{"formula": "WPt12", "sg": "Im-3", "xc": "GAM", "remark": "doubtful: it includes the strain energy of another functional's geometry", "energy of formation [eV per atom]": 0.05}
{"formula": "Cr2Ga2Se3S3", "sg": "Cm", "xc": "vdW-DF2", "energy of formation [eV per atom]": -0.67}
{"formula": "Ca2Ni2Zn", "sg": "Immm", "xc": "r2SCAN+rVV10", "energy of formation [eV per atom]": -0.18}
{"formula": "hexagonal BaTiO3", "sg": "P63/mmc", "xc": "r2SCAN+D3(BJ)", "energy of formation [eV per atom]": -3.45, "experimental value": "BaTiO3 (P4mm): formation enthalpy = -1659.8 kJ/mol (298 K)"}